A neutral Te antisite on the S site (Te_S) in ordered ZnS0.5Te0.5 (P3m1) (supercell of 36 atoms) was studied in PBE0@PBE, where its theoretical maximum gap around the Fermi energy equals 2.119 eV and its theoretical energy gap between occupied and unoccupied states equals 2.119 eV. In the lab, undoped ZnS0.5Te0.5 (alloy) shows a band gap of 2.36 eV.
The (11-20) surface of wurtzite InP (P63mc) (6.2 Å film) was studied in PBE+D4, where its EA equals 4.2 eV. As measured, InP (zinc blende, F-43m) has an electron affinity of 4.38 eV (300 K).
Within optB86b-vdW, a 2D sheet of CuSnO2 (P4mm) (3L) (remark: doubtful: the k-mesh, or the interpolation on it, may be too coarse) is found to have a near-Fermi-level density of states (DOS, window half-width ≈ 0.2 eV) of 0.387 states/eV per atom.
the ordered Ga0.2Al0.8As(11-20) surface (R3m) (film thickness 6.1 Å) was studied in PBE, where its valence band maximum below the vacuum level equals 5.3 eV.
Within PBEsol, Mg3ZnSe3S (P4/mmm) is found to have a volume per atom of 19 Å^3/atom.
Within SevenNet-0+D3(BJ) (machine-learned potential), C incorporated on the N sublattice (C_N) in layered hexagonal aluminum nitride (1-in-24 replacement) is found to have a substitution energy E_sub of 3.6 eV.
Within PET-OMat-S (machine-learned potential), Nb incorporated on the Zr sublattice (Nb_Zr) (site 2 of 2) in ordered Hf0.25Zr0.75O2 (P-4m2) (1-in-12 replacement) is found to have a substitution energy E_sub of 2.8 eV.
Within PBE, Ga substituting for Ge in GeSi7 (P-43m) (25% Ga) is found to have a lattice constant a of 5.502 Å, a doped-site bond distance d_avg, averaged over the 4 nearest neighbours of 2.403 Å and a per-atom volume change ΔV/V0 of 0.036 %.